DFT (r2SCAN) predicts that GaAlAs$_2$ (P-4m2) containing 1.4×10²¹ Cd atoms/cm³ in place of 12.5% of the Ga atoms (atomically ordered alloy, neutral dopants on a regular lattice, r2SCAN cell of the dopant-free crystal, SOC off) (remark: not checked against measurements) has a free-hole count per dopant of 1.

ωB97X-D3(BJ) predicts that the transition state of the gas-phase ligand exchange Ni(CH2CHCH2)Cp + SiCl(CH3)3 → NiCpCl + Si(CH2CHCH2)(CH3)3 (S = 1 pathway) has a magnitude of ν$_{imag}$ of 148 cm⁻¹, a length of the additional Ni-Si bond between the two reactants of 2.71 angstrom, a Mayer bond order for the additional inter-reactant Ni-Si bond of 0.22, a sum of Hirshfeld charges on the atoms of the first reactant of 0.07 e and an excess of spin-up over spin-down electrons on the first reactant's atoms of 1.94.

HISS predicts that Cu on In's site near the interface of amorphous HfO2 on amorphous In3GaZn2O8 (0.6 Å into the amorphous In3GaZn2O8 from interface 2, at a site bonded to 6 O) (remark: one site in one model; not converged with the cell's size) has a defect effective U parameter centered on charge state -1 of 2.76 eV.

HSE06 on r²SCAN geometries predicts that a Ga atom (bonded to 4 O; 3.73 Å from the defect) at interstitial H (charge -1; as H on metal; nearest metals Ga at 1.6 Å, Ga at 2.0 Å, Ga at 2.9 Å, Ga at 3.0 Å and In at 3.1 Å) in amorphous In-Ga mixed oxide with a molar In-to-Ga ratio of 1:2 (remark: such values missed their lab check; a learned potential made the glass; usually not the lowest form at this charge) has a ⁷¹Ga quadrupolar coupling constant C_Q of -17.9 MHz.

hybrid DFT (HSE06) predicts that Sr replacing Nb in B-Nb$_2$O$_5$ [C2/c] has a highest thermodynamically stable charge state of 3 e and a lowest charge state that is stable of -3 e.

harmonic transition-state theory on r²SCAN+rVV10//rev-vdW-DF2 predicts that *MoOF$_4$ → *MoF$_4$ + *O on C$_2$H$_5$*-precovered Mo(110), 3.6 C$_2$H$_5$* nm⁻² (supercell area of 1.12 nm²) (remark: the same calculation in rev-vdW-DF2 missed its lab check on clean surfaces' barriers; the layer rearranges into a higher form than its reference, and a lower one may exist; it may split as it lands; may be too fast, as any rise to the separated fragments isn't counted) has a log₁₀ of the forward rate constant k$_f$ (s⁻¹) at 200 °C of 11.8, a log₁₀ of the forward rate constant k$_f$ (s⁻¹) at 300 °C of 12.0 and a log₁₀ of the forward rate constant k$_f$ (s⁻¹) at 400 °C of 12.1.

LAK on r²SCAN geometries gives a Ga atom (with a share of the trapped electrons; neighbours O at 1.93, 1.94 and 1.94 Å; nearest metal Ga at 2.42 Å; 5.1 Å from the defect) at an O vacancy holding one H (charge -1; as H on metal; the missing O was bonded to 2 Ga; nearest metals Ga at 1.9 Å, Ga at 2.3 Å, Zn at 2.6 Å, Ga at 2.9 Å and Zn at 3.0 Å) in amorphous In-Ga-Zn oxide (In:Ga:Zn = 1:4:1) (remark: such values missed their lab check; a learned potential made the glass; metals trap two of the electrons, and in HSE06 such forms are almost never as stable as charge +1; the sign means little, as η is near 1) a ⁷¹Ga quadrupolar coupling constant C_Q of -32.0 MHz and an asymmetry η$_Q$ of the quadrupole coupling tensor of 0.94.

HSE06 on r²SCAN geometries predicts that an O atom (bonded to 3 In and 1 Zn; 3.39 Å from the defect) at interstitial H (charge -1; as a hydroxyl; nearest metals Zn at 2.5 Å, In at 2.6 Å, In at 2.6 Å, Ga at 2.6 Å and In at 2.9 Å) in amorphous In-Ga-Zn-O (In:Ga:Zn = 3:1:1) (remark: such values missed their lab check; a learned potential made the glass; metals trap two of the electrons, and in HSE06 such forms are almost never as stable as charge +1; includes a lasting rearrangement of the glass) has a ¹⁷O quadrupolar coupling constant C_Q of 1.82 MHz.